Calculated properties

TaCl5 adsorbed on bare CoSi2(111), ending in a Si-Co-Si trilayer, coverage 0.91 per nm², reacted: split into TaCl3 (on Co and Si), Cl (on Si) and Cl (on Co and Si), 2 Ta-Cl bonds opened
functional: rev-vdW-DF2
remark: not checked against measurements; other products may be lower
reactive chemisorption energy, gas-phase reference (negative = exothermic): -1.49 eV

isolated system of one neutral magnesium atom and one neutral gallium atom, lowest state found, classical two-body scattering using the repulsive portion of V(R), COM collision energy
functional: scalar-relativistic PBE0
remark: not checked against measurements
MTCS at 100 eV: 2.94 Å²
MTCS at 300 eV: 1.74 Å²
MTCS at 1000 eV: 0.841 Å²
MTCS at 3000 eV: 0.385 Å²